Simulation summary

Crystal  Space group  Case  Functional  Remark  Result
Al2O3 on a 4H-SiC(0001) substrate  -  mean line of the regular Al atoms inside the amorphous Al2O3 in a stack  PBEsol ΔSCF on HSE06 geometries  one small model of the interface  binding-energy separation between the Al 2p core level and the 4H-SiC VBM (calibrated with one measured line) 74.61 eV
a-SiO2 surface at a coverage of 4.1 OH/nm²  -  gain peak (mostly the antisymmetric Si-O stretch of O bonded to two Si) in the infrared difference spectrum (after less before, reacting groups only, field normal to the surface, 20 cm-1 line width) of the step O-H* + SiCl4 → O-SiCl3* + HCl, in-plane cell area of 1.5 nm²  r2SCAN+rVV10  such values missed their lab check in r2SCAN+rVV10; one small patch, and a learned potential made the glass; the product may have lower forms  harmonic frequency ω 1162 cm-1
gas-phase dissociative ionization e⁻ + GeHMeCl → GeMeCl + H⁺ + 2 e⁻  -  -  B2GP-PLYP-D3(BJ)//ωB97X-D3(BJ)  not checked against measurements  reaction threshold energy from thermochemistry at 0 K 15.37 eV
the gas-phase ion-pair formation e⁻ + ScCl3(NCMe) → ScCl2(NCMe)⁺ + Cl⁻ + e⁻  -  NCMe: acetonitrile  ωB97M-V//ωB97X-D3(BJ)  not checked against measurements  reaction threshold energy from thermochemistry at 0 K 7.45 eV
hydroxylated wurtzite ZnO(0001), with 5.6 bridging OH per nm², after replacing 1.8 OH per nm² by Cl  -  removal of one surface atom as ZnCl2(g), 1.08 nm² cell  rev-vdW-DF2//r2SCAN+rVV10  not checked against measurements; a rebuilt layer, which a real surface needn't reach; an upper bound; the polar slab has an unscreened field  removal energy at the easiest site found, with any ligands taken from the surface 4.25 eV
clean Cu(111) surface  -  MoO2Cl2 adsorbed on a full inhibitor layer of acetic acid (bound by AcOH → C2H3O2* + ½ H2; 6.7 per nm²), 1.48 nm² supercell, gas pressure 10 Pa  transition-state theory on r2SCAN+rVV10  not checked against measurements; with estimated vibrations  log10 θ_mol,eq (fractional, non-reactive) at 400 °C -9.3
P21/c Hf0.5Zr0.5O2 with 9.38% of the cations replaced by Zn, charge-balanced by O vacancies at 4.69% site concentration  -  fully relaxed, single Zr15Hf14Zn3O61 SQS  HSE06 on r2SCAN+rVV10 geometries  not checked against measurements  relative energy (polar Pca2_1 phase = 0) -59.8 meV per formula unit
excess carbon atom in a-Ru50Ta50  -  zero-point energy omitted, average of the model structures  RPBE on rescaled r2SCAN geometries  not checked against measurements; a learned potential made the glass  solution energy at the most stable site (per atom, from diamond) -0.86 eV
aqueous-phase [TiO(C2H4O2)(H2O)4]2+  -  distorted octahedral, singlet, ligand bound by 1 carboxyl O, protonated at carboxyl O; ligand, in any protonation state: acetate  B3LYP-D4/C-PCM with no outer waters  -  O-H bond distance (most positive H) 0.972 angstrom; ZPE 430.7 kJ/mol; number of atoms directly bonded to the titanium atom 6
orthorhombic Hf0.5Zr0.5O2 between W(001) electrodes  -  model's only W atom bonded to eight W and two Hf in the electrode in a stack  PBEsol on r2SCAN geometries  atoms' shifts narrowly missed their lab check; one small model of the interface  initial-state W 4f core-level shift relative to the average line inside the electrode -0.25 eV
cubic O3Y2  Ia-3  titanium–vacancy pair moving on the yttrium sublattice, path: the lowest for long-range travel, charge -2  r²SCAN  not checked against measurements  diffusion energy barrier 2.75 eV
N on O's site in amorphous InGaZnO4 (cooled at 270 K/ps)  -  at an O site originally bonded to Ga at 1.83 Å, Zn at 2.02 Å, In at 2.14 Å, In at 2.21 Å, Fermi level at the conduction band minimum, against ½N2 and ½O2  HSE06  a learned potential made the glass; not checked against measurements, and a related check on crystals missed; a single hole may be bound too weakly; one site in one model  formation energy of the defect in the 0 charge state 5.07 eV
O interstitial in a TiN(111)/monoclinic HfO2(001)/TiN(111) stack  -  0.9 angstrom from the electrode's outer atomic plane at interface no. 1, 6.3×10¹³ per square centimetre  r²SCAN  one site in one model  Bader electrons gained by the electrode from the defect -0.80; length of the shortest bond formed by the O atom, with Hf 1.97 angstrom; Bader effective charge of the O atom (negative = electrons gained) -1.35 e
RhBr + Br channel of gas-phase RhBr2 dissociation  -  -  B2GP-PLYP-D3(BJ)//ωB97X-D3(BJ)  not checked against measurements  bond dissociation energy at 0 K 2.42 eV
amorphous oxide with a metal composition of In:Ga:Zn = 1:2:1  -  Zn atom (bonded to 4 O; 3.92 Å from the defect) at interstitial H (charge -1; as H on metal; nearest metals Zn at 1.5 Å, Ga at 2.1 Å, In at 3.3 Å, Zn at 3.4 Å and Ga at 3.5 Å)  r²SCAN  not checked against measurements; a learned potential made the glass; usually not the lowest form at this charge; includes a lasting rearrangement of the glass; without the cell's charged background, about 0.2 eV higher per unit of positive charge; with the core hole its sign may differ  initial-state contribution to the Zn 1s binding energy shift from the average over Zn atoms in the defect-free film 0.10 eV; Zn 1s binding energy shift without final-state effects, relative to the same atom in the absence of the defect 0.03 eV
Ge-Si bond breaking by OH⁻(aq) in SiGe modeled as a GeH2(OH)-SiH3 cluster  -  3 extra explicit H2O, [etchant] = 1 M, associative pathway  ωB97M-V/SMD//B3LYP-D4  this method missed its lab check  Gibbs free energy of association of the separated reactants into the reactant complex at 25 °C 17.4 kJ/mol; relative Gibbs energy of TS1 (Ge-O bond forming and H transfer, 25 °C, separated reactants taken as zero) 39.5 kJ/mol; relative free energy ΔG of the adduct IM1 at 25 °C (separated reactants taken as zero) 31.8 kJ/mol; Gibbs energy at 25 °C of the second transition state, where the germanium–silicon bond breaks, referenced to infinitely separated reactants 87.6 kJ/mol; Gibbs energy of the 2nd intermediate with respect to the infinitely separated reactants at 25 °C (bond ruptured, new group attached to the centre) 72.2 kJ/mol; ΔG(TS3, H transfer) vs. separated reactants at 25 °C 85.5 kJ/mol
one boron atom incorporated substitutionally on the silicon sublattice of tetragonal MoSi2 at 4.5 Å below the Mo/Si-terminated (110) surface  -  -  rev-vdW-DF2  -  z(B) − z(top atoms of clean surface) -4.59 angstrom; Δr(B) relative to the lattice site 0.16 angstrom; distance from the boron atom to its nearest silicon neighbor 2.41 angstrom; distance from the boron atom to its nearest molybdenum neighbor 2.49 angstrom; q_Bader(B) -0.52 e; largest shift in a host atom's position 0.12 angstrom
an O vacancy with added H and F near the interface of amorphous SiO2 on amorphous InGaZnO4  -  5.6 Å into the amorphous SiO2 from interface 1  HSE06  one site in one model; not checked against measurements  binding energy (positive if bound) relative to a free H atom and a free F atom (charge +2 before and after) 7.92 eV; binding energy (positive if bound) relative to a free H atom and a free F atom (charge 0 before and after) 7.49 eV; binding energy (positive if bound) relative to a free H atom and a free F atom (Fermi level at the VBM of amorphous InGaZnO4) 7.92 eV; binding energy (positive if bound) relative to a free H atom and a free F atom (Fermi level at mid-gap of amorphous InGaZnO4) 7.92 eV; binding energy (positive if bound) relative to a free H atom and a free F atom (Fermi level at the CBM of amorphous InGaZnO4) 7.92 eV
model native oxide of Mo: a-MoO3, 4.1 OH nm⁻²  -  reaction C3H9OSi* + H2O → C3H10OSi + OH* at a full inhibitor layer of (dimethylamino)trimethylsilane (bound by SiMe3(NMe2) + H* → SiC3H9* + C2H7N; 2.7 per nm²), 1.46 nm² supercell, gas pressure 10 Pa  transition-state theory on HSE06-D3(BJ)//r2SCAN+rVV10  r2SCAN+rVV10 missed its lab check on layers' densities and losses; a higher saddle may lie on the way; one patch of a glass that a learned potential made  activation energy for reaction out of the adsorbed state from the Arrhenius equation at 250 °C 0.22 eV; log10[k(250 °C)/s⁻¹] for the adsorbed precursor state reacting 9.8; log10(k_rev/s⁻¹) at 250 °C 9.1; log10 of the reaction probability at 250 °C -4.2
Fe adatom on a free-standing 1H-WS2 monolayer with two neighbouring V_S2 column vacancies, top and bottom S missing in each  -  -  HSE06+rVV10 on r2SCAN+rVV10 geometries  the same calculation in r2SCAN+rVV10 missed its lab check  maximum binding energy over all sites, relative to the free atom (positive = bound) 3.60 eV; transition-state energy relative to the isolated atom, for passage through the sheet -0.69 eV; most favorable site energy, adatom on the perfect sheet as reference -2.97 eV; energy at the through-sheet saddle point with respect to an adatom on the defect-free sheet -0.06 eV
anatase TiO2  I41/amd  interstitial Mn  DD-RSH-CAM  a lower state may be missing; a further charge may be stable; this method missed its lab check  lowest value of q among the stable charge states 0.00 e
single gas-phase pair of neutral Al and Ar atoms  -  ΔE = E_pair − ΣE_atom, lowest electronic state identified  scalar-relativistic MP2  not checked against measurements  interaction energy at a separation of 1.6 Å 7.647 eV; interaction energy at a separation of 1.8 Å 3.832 eV; interaction energy at a separation of 2 Å 2.042 eV; interaction energy at a separation of 2.2 Å 1.132 eV; interaction energy at a separation of 2.4 Å 0.632 eV; interaction energy at a separation of 2.6 Å 0.342 eV
the reaction SiBr3N(CH3)2* → SiBr2N(CH3)2* + Br* on Si-terminated NbSi2(10-12)  -  -  harmonic transition-state theory on RPBE//rev-vdW-DF2  the reactant is unbound in this method, so this means little  log10 of the forward rate constant in s⁻¹ at 200 °C 8.6; log10 of the forward rate constant in s⁻¹ at 300 °C 9.4; log10 of the forward rate constant in s⁻¹ at 400 °C 10.0
MnP-type NiSi  -  helium in an interstitial position, ground-state configuration along the migration path  GGA-PBEsol  not checked against measurements  algebraically smallest eigenvalue of Pij, the elastic dipole tensor (positive if the crystal expands) 6.4 eV; intermediate eigenvalue of the elastic dipole tensor (positive for lattice expansion) 8.3 eV; P1 (elastic dipole principal values ordered P1 ≥ P2 ≥ P3, positive for dilatation of the crystal) 8.3 eV
TiN(111), with a full layer of NH in the places of the next N  -  band of the antisymmetric Ti-N stretch of NH bonded to three Ti (mixed with the skeletal bend at NH bonded to three Ti; 6 modes per cell), in-plane cell area of 0.9 nm²  GGA-PBEsol  not checked against measurements; an idealized termination; less sure, as it couples to atoms that were held  surface-normal component of the infrared intensity per cell 0.0 km/mol
baddeleyite-type HfO2  -  nitrogen dopant on an oxygen site adjacent to a nitrogen dopant on an oxygen site, charge +1, spin 1/2, on the O site with 3 Hf at a mean 2.08 Å and the O site with 3 Hf at a mean 2.08 Å, about C1 symmetry, nucleus: O with 4 Hf at 2.15 to 2.26 Å, 5.03 Å from the atom with the most spin  PBEsol on HSE06 geometries  -  isotropic ¹⁷O hyperfine constant A_iso -6.41 MHz; ¹⁷O dipolar hyperfine coupling T (A∥ = a_iso + 2T) -1.48 MHz; quadrupolar coupling constant χ of oxygen-17 -0.84 MHz; integrated spin magnetization in the atom's Voronoi volume 0.010 electrons
CoCp2 adsorbed on a free monolayer of MoS2, with one top S in 16 missing  -  coverage 0.72 per nm², intact  r2SCAN+rVV10  not checked against measurements; the gap nearly closes, so it's sensitive to the cell and method  adsorption energy, negative when adsorption is favourable -1.21 eV
gas-phase electron-impact dissociative ionization W(CO)(NH3) + e⁻ → NH3⁺ + W(CO) + 2e⁻  -  -  ωB97M-V//ωB97X-D3(BJ)  not checked against measurements; a ground state's spin is unsure  reaction threshold energy from thermochemistry at 0 K 11.77 eV
amorphous oxide with a metal composition of In:Ga:Zn = 1:3:6  -  Ga atom (bonded to 4 O; 3.97 Å from the defect) at interstitial H (charge -1; as H on metal; nearest metals Zn at 1.7 Å, In at 1.9 Å, Zn at 2.8 Å, Zn at 2.9 Å and Zn at 3.2 Å)  LAK on r2SCAN geometries  such values missed their lab check; a learned potential made the glass; usually not the lowest form at this charge  C_Q(⁷¹Ga) -8.5 MHz
ordered Hf0.5Zr0.5O2  P-1  tungsten in an interstitial position, ordered alloy  r2SCAN with HSE06 band edges  a lower state may be missing; spin-orbit coupling matters here, and is left out; less sure for a partly filled d or f shell; the host's gap may be too narrow  triple donor level (+3/+2) above Ev 3.02 eV; triple donor level (+3/+2) below Ec 2.36 eV; double donor level (+2/+1) above Ev 3.79 eV; double donor level (+2/+1) below Ec 1.59 eV; donor level (+1/0) above Ev 4.12 eV; donor ionization energy (+1/0) 1.25 eV
SiH3(NiPr2)/β-Si3N4(0001) with 6.0 NH2 and 6.0 NH per nm²  -  adsorbed as the whole molecule, 0.67 per square nanometre  r2SCAN+rVV10  -  E_def(surface) 0.01 eV; adsorbate deformation energy 0.02 eV; interaction energy of adsorbate and substrate frozen in their adsorbed geometries -0.57 eV; E_ads,nl (nonlocal dispersion part of the adsorption energy) -0.39 eV
rutile GeO2  -  fluorine dopant on an oxygen site adjacent to a vacant oxygen site, ground-state configuration along the migration path  HSE06  the pair may not be bound; a rival form or path lies close; not checked against measurements  relaxation volume in charge state +3 with the Fermi level at the valence band maximum 6.7 Å3; ΔV_rel (q = +3, EF = EC) 32.1 Å3